DFT results

compound, symmetry, case, functional, remark, formation energy [eV]
YScFe2CGe2, Cm, "neutral yttrium self-interstitial (Y_i), 28-atom cell, μi = μi(pure element)", r²SCAN, -, 4.3
Ba2AgGa4Ge3, P-4m2, "neutral missing gallium atom (v_Ga) (site 1 of 3), 30-atom cell, μi = μi(pure element)", DFT-LDA, doubtful: it includes the strain energy of another functional's geometry, 0.4
BaCaSn2O6, Pmn2_1, "neutral missing oxygen atom (v_O) (site 1 of 4), 40-atom cell, μi = μi(pure element)", AM05, doubtful: it includes the strain energy of another functional's geometry, 3.7
K2CdN12, C2/m, "neutral O interstitial, 45-atom cell, from the pure elements", GGA-PBEsol, -, 0.3
TaNiP, Pnma, "neutral interstitial boron atom (B_i), 24-atom cell, μi = μi(pure element)", MACE-MPA-0 (machine-learned potential), -, 2.2
Au3Ag5In4, P3m1, "neutral missing indium atom (v_In) (site 3 of 4), 48-atom cell, μi = μi(pure element)", r²SCAN+D3(BJ)-ATM, -, 0.0
BaZnGa, P63/mmc, "neutral Ga vacancy, 24-atom cell, from the pure elements", r²SCAN, -, 1.2
Ti2PdCu2, P4/nmm, "neutral missing titanium atom (v_Ti) (10-fold site), 40-atom cell, μi = μi(pure element)", PET-OMat-S (machine-learned potential), -, 2.5
Mn2ZnC, P6_3/mmc, "neutral manganese-on-zinc antisite defect (Mn_Zn), 32-atom cell, μi = μi(pure element)", PET-OMat-S (machine-learned potential), -, 0.7
CaSn2S4, Ama2, "neutral missing sulfur atom (v_S) (2-fold site), 28-atom cell, μi = μi(pure element)", GGA-PBEsol, -, 0.7
Y3Pt12Sn, P4/mmm, "neutral interstitial oxygen atom (O_i), 32-atom cell, μi = μi(pure element)", r²SCAN, -, 0.6
Si5C, P-3m1, "neutral Si vacancy (site 2 of 5), 36-atom cell, Si-rich", r²SCAN-L, doubtful: it includes the strain energy of another functional's geometry, 2.5
HfGe2Si3N8, R-3m, "neutral silicon-on-germanium antisite defect (Si_Ge), 28-atom cell, μi = μi(pure element)", AM05, doubtful: it includes the strain energy of another functional's geometry, -1.8
MgRh2Si, Cmcm, "neutral missing magnesium atom (v_Mg), 24-atom cell, μi = μi(pure element)", r²SCAN, -, 2.7
CuCoNiS4, Imma, "neutral nickel-on-sulfur antisite defect (Ni_S) (next to 1 Co, 1 Cu and 2 Ni), 28-atom cell, μi = μi(pure element)", GGA-PBEsol, -, 2.3
Y2Cu3Zn4Al, P-4m2, "neutral aluminum self-interstitial (Al_i), 40-atom cell, μi = μi(pure element)", r²SCAN, -, 0.6
Ti2NbZn, P4/mmm, "neutral missing niobium atom (v_Nb), 32-atom cell, μi = μi(pure element)", r²SCAN, -, 2.0
GeNb2SiSb2, P-4m2, "neutral niobium-on-antimony antisite defect (Nb_Sb), 24-atom cell, μi = μi(pure element)", TM, doubtful: it includes the strain energy of another functional's geometry, 2.7
WPtAl, I-4m2, "neutral missing tungsten atom (v_W) (next to 6 Al, 4 Pt and 2 W), 24-atom cell, μi = μi(pure element)", r²SCAN+rVV10, doubtful: it includes the strain energy of another functional's geometry, 1.3
Ca3Mg3In8, C2/m, "neutral calcium self-interstitial (Ca_i), 28-atom cell, μi = μi(pure element)", optB88-vdW, doubtful: it includes the strain energy of another functional's geometry, 1.3
Ag7Cu, I4/mmm, "neutral copper self-interstitial (Cu_i), 32-atom supercell, Ag-rich conditions", HSE, doubtful: it includes the strain energy of another functional's geometry, 1.9
In2SbTe, P4/mmm, "neutral missing tellurium atom (v_Te), 32-atom cell, μi = μi(pure element)", BEEF-vdW, doubtful: it includes the strain energy of another functional's geometry, 1.0
TiTaC, P3m1, "neutral missing carbon atom (v_C), 27-atom cell, μi = μi(pure element)", PET-MAD-S 1.6 (machine-learned potential), -, 2.9
RbTaSBr4, C2, "neutral Br vacancy (2-fold site), 28-atom cell, from the pure elements", r²SCAN, doubtful: it includes the strain energy of another functional's geometry, 2.8